Calculated properties

| Formula | Space group | Case | Method | Remark | Result | observed |
|---|---|---|---|---|---|---|
| Ag2TaNbO6 (silver tantalum niobium oxide) | #146 | -3% isotropic strain within the (0001) plane | DFT (PBEsol) | - | volume per atom 11.7 Å^3/atom | - |
| CdHg4ZnTe6 (cadmium mercury zinc telluride) | #8 | - | DFT (PBEsol) | - | incompressibility 43 GPa | - |
| Nb2CSi | #59 | 12 GPa | PET-MAD-S 1.6 (machine-learned potential) | - | volume per atom 13.3 Å^3/atom | - |
| Fe | #139 | - | r2SCAN meta-GGA | - | net magnetization 0.00 μB/atom | Fe (bct, I4/mmm): saturation moment per atom 2.2 μB (40 K, 0.8 nm film on MgO(001), Au capped, polarised neutron reflection) |
| SrZrO3 (strontium zirconium oxide) | #221 | 5 GPa | r2SCAN meta-GGA | - | Poisson's ratio (Hill) 0.266; polycrystalline longitudinal sound velocity 7.750 km s⁻¹; polycrystalline shear wave velocity 4.375 km s⁻¹; Debye temperature (elastic) 603.0 K | SrZrO3 (Pnma) at ambient pressure: Poisson's ratio 0.25 |
| Zn2SiO4 | #139 | - | MACE-MPA-0 (machine-learned potential) | without LO-TO splitting | top zone-centre optical mode 819 cm⁻¹ | - |
| V3O4 (vanadium oxide) | #227 | - | DFT (PBEsol) | - | volume per atom 10.2 Å^3/atom | - |
| Zr3Mn | P4/mmm | - | PET-OMat-S (machine-learned potential) | - | volume per atom 19.6 Å^3/atom | - |
| MgZnNI | #160 | 4 GPa | PBE+D3(BJ) | - | volume per atom 15.9 Å^3/atom | - |
| Fe7Co intermetallic | #10 | +1.6% isotropic strain within the (100) plane | DFT (PBE) | - | net magnetization 2.33 μB/atom | - |
| ScAlN2 (scandium aluminum nitride) | #8 | -1% isotropic strain within the (010) plane | SCAN | - | electron effective mass m* 1.13 mₑ | - |
| TiSnPt2S8 (titanium tin platinum sulfide) | #12 | - | GFN1-xTB (tight binding) | doubtful: it relaxed to a cell whose proportions differ from the given one's by over 8% | theoretical Eg (direct) 0.525 eV | - |
| TaNbMo2Se8 | - | sheet, -0.75% uniaxial strain in its plane, at right angles to a shortest lattice vector | SevenNet-l3i5 (machine-learned potential) | - | E_strained − E_unstrained 0.380 meV atom⁻¹; 2D uniaxial stress σ (positive in tension) -0.485 N/m | - |
| MnTe (manganese telluride) | #194 | +3% biaxial strain parallel to (11-20), zero out-of-plane strain | DFT (PBEsol) | doubtful | electronic DOS in a window of about ±0.2 eV centered on the Fermi energy 0.263 states/eV per atom | - |
| CdHgSeTe | #160 | - | RPBE | - | theoretical energy gap 0.00 eV | - |
| RuMo2Si6 (ruthenium molybdenum silicide) | #164 | 3 GPa | r2SCAN meta-GGA | - | theoretical energy gap 0.00 eV | - |
| K4NaCl5 (potassium sodium chloride) | #12 | +2% isotropic strain within the (001) plane | DFT (PBE) | - | cell parameter a 14.90 Å; length of lattice vector b 4.479 Å; unit-cell parameter c 10.68 Å; mass per unit volume 1.914 g/cc; avg. NN distance rNN 3.057 Å; shortest K–neighbor distance in the first coordination shell 3.109 Å | - |
| TlCoSb | Pna21 | - | DFT (PBE) | - | max. atomic spin moment ms 0.010 μB | - |
| TiNbRu2 intermetallic | #123 | -2.25% [110] uniaxial strain | DFT (PBEsol) | - | cell parameter a 3.032 Å; unit-cell parameter c 6.374 Å; mass per unit volume 9.722 g/cc; avg. NN distance rNN 2.618 Å; shortest Nb–neighbor distance in the first coordination shell 2.705 Å; first-shell Nb bond distance (max.) 3.187 Å | - |
| Pb2HfRuO6 (lead hafnium ruthenium oxide) | #225 | - | MACE-MPA-0 (machine-learned potential) | - | arithmetic mean of the Voigt and Reuss shear moduli 62.79 GPa; VRH-averaged elastic modulus E 167.2 GPa; C11 277.6 GPa; C12 108.7 GPa; C44 51.42 GPa; Poisson's ratio (Hill) 0.331 | - |
| Sn4AsF4Cl | Cm | +3% biaxial strain in the (010) plane | HSE06@PBE | - | theoretical Eg (direct) 1.188 eV | - |
| CSi7 | #156 | - | GFN1-xTB (tight binding) | - | volume per atom 19.3 Å^3/atom | - |
| CdMgSSe | #156 | +0.5% isotropic strain within the (11-20) plane | rSCAN | - | theoretical energy gap 1.70 eV | - |
| Bi2Mn2O7 | C2/m | - | PBE+U | - | volume per atom 16.4 Å^3/atom | - |
| PtCu2 intermetallic | #12 | - | MACE-MPA-0 (machine-learned potential) | - | formation energy per atom -0.12 eV/atom | - |
| HfSSe | - | 2D slab | WC | - | theoretical Eg (direct) 1.553 eV | - |
| InGaPAs | #160 | -0.75% [0001] uniaxial strain | PET-OMat-S (machine-learned potential) | - | lowest optical phonon frequency at Γ (imaginary shown as negative) 51.60 cm⁻¹ | - |
| PtNiGeSi | #6 | 5 GPa | PET-OMAD-S (machine-learned potential) | - | volume per atom 13.6 Å^3/atom | - |
| NbMo2ReS8 (niobium molybdenum rhenium sulfide) | - | 2D slab, isotropic in-plane strain of +1% | PET-OMAD-S (machine-learned potential) | - | E_strained − E_unstrained 2.638 meV atom⁻¹; average in-plane stress σ2D (+ tensile, − compressive) 1.439 N/m | - |
| Mg2Pt3O8 (magnesium platinum oxide) | #166 | +3% isotropic strain within the (10-10) plane | GLLB-SC | - | theoretical energy gap 3.03 eV | - |
| Pb2CdBr6 (lead cadmium bromide) | #156 | - | r2SCAN meta-GGA | - | theoretical Eg (direct) 2.757 eV | - |
| PbZnS2 | R-3m | at 4 GPa | DFT (PBE) | - | cell parameter a 3.818 Å; unit-cell parameter c 19.28 Å; mass per unit volume 6.894 g/cc; avg. NN distance rNN 2.652 Å; shortest Zn–neighbor distance in the first coordination shell 2.567 Å; first-shell Zn bond distance (max.) 2.567 Å | - |